Simulation summary

| Formula | Symmetry | Case | Functional | Result |
|---|---|---|---|---|
| layered α-lithium metaaluminate | - | -2.4% biaxial strain parallel to (0001) | PBEsol+D3 | E(ε) − E(0) 15.12 meV atom⁻¹; mean in-plane stress σ$_∥$ (positive = tensile) -13.36 GPa |
| scandium orthoaluminate (ScAlO$_3$) | C2/m | -0.75% biaxial strain parallel to (001) | PET-OMAD-S (machine-learned potential) | E(ε) − E(0) 1.231 meV atom⁻¹; mean in-plane stress σ$_∥$ (positive = tensile) -2.516 GPa |
| marcasite-type osmium diphosphide | Pnnm | uniaxial [100] strain of +2%, laterally clamped | LDA | E(ε) − E(0) 7.752 meV atom⁻¹; axial stress under uniaxial loading (tensile positive) 8.535 GPa |
| tetragonal calcium titanium oxide perovskite | - | +1.2% biaxial strain parallel to (001) | rigid-ion Morse (force field) | E(ε) − E(0) 2.692 meV atom⁻¹; mean in-plane stress σ$_∥$ (positive = tensile) 3.142 GPa |
| AuCuSn$_2$ | Pmma | under uniaxial strain of -3% in the [010] direction | SevenNet-0 (machine-learned potential) | E(ε) − E(0) 1.799 meV atom⁻¹; axial stress under uniaxial loading (tensile positive) -0.893 GPa |
| BaAlBO3F2 | P-62c | -0.5% biaxial strain in the (0001) plane | PET-OMAD-S (machine-learned potential) | E(ε) − E(0) 0.355 meV atom⁻¹; mean in-plane stress σ$_∥$ (positive = tensile) -0.980 GPa |
| ordered Si$_{0.5}$Ge$_{0.5}$ | Pm | uniaxial [001] strain of -3%, laterally clamped | MACE-MPA-0 (machine-learned potential) | E(ε) − E(0) 9.423 meV atom⁻¹; axial stress under uniaxial loading (tensile positive) -4.764 GPa |
| HfF$_2$I$_2$ | Cmmm | under uniaxial strain of +1.6% in the [100] direction | SevenNet-l3i5+D3(BJ) (machine-learned potential) | E(ε) − E(0) 3.728 meV atom⁻¹; axial stress under uniaxial loading (tensile positive) 2.367 GPa |
| calcium dichloride (CaCl$_2$) | - | isolated sheet, uniaxial strain of -3% in the sheet plane, transverse to the shortest primitive vector | SevenNet-l3i5 (machine-learned potential) | E(ε) − E(0) 3.401 meV atom⁻¹; σ$_{2D}$ (uniaxial, tensile positive) -0.747 N/m |
| Ag$_2$CuSn | Pmm2 | under uniaxial strain of +2% in the [010] direction | SevenNet-l3i5 (machine-learned potential) | E(ε) − E(0) 0.614 meV atom⁻¹; axial stress under uniaxial loading (tensile positive) 0.510 GPa |
| ordered Mg$_{0.5}$Zn$_{0.5}$O | Ima2 | under uniaxial strain of +2.25% in the [010] direction | rigid-ion Morse (force field) | E(ε) − E(0) 1.460 meV atom⁻¹; axial stress under uniaxial loading (tensile positive) 1.688 GPa |
| In$_4$PAsSb$_2$ | R3m | +1% biaxial strain parallel to (0001) | SevenNet-0 (machine-learned potential) | E(ε) − E(0) 1.125 meV atom⁻¹; mean in-plane stress σ$_∥$ (positive = tensile) 0.569 GPa |
| ordered In$_{1.5}$Al$_{0.5}$O$_3$ | R3 | -1.6% biaxial strain parallel to (0001) | GGA-PBE | E(ε) − E(0) 7.231 meV atom⁻¹; mean in-plane stress σ$_∥$ (positive = tensile) -5.880 GPa |
| wurtzite cadmium(II) selenide | - | uniaxial [0001] strain of +3%, laterally clamped | PBE+D3 | E(ε) − E(0) 5.372 meV atom⁻¹; axial stress under uniaxial loading (tensile positive) 2.241 GPa |
| MgZn$_3$S$_3$Te | P3m1 | under uniaxial strain of +1.5% in the [11-20] direction | MACE-MPA-0 (machine-learned potential) | E(ε) − E(0) 0.925 meV atom⁻¹; axial stress under uniaxial loading (tensile positive) 0.854 GPa |
| strontium nitride chloride (Sr$_2$NCl) | R-3m | -4.5% (0001) biaxial strain, out-of-plane dimension fixed | LAK | E(ε) − E(0) 47.15 meV atom⁻¹; mean in-plane stress σ$_∥$ (positive = tensile) -7.519 GPa |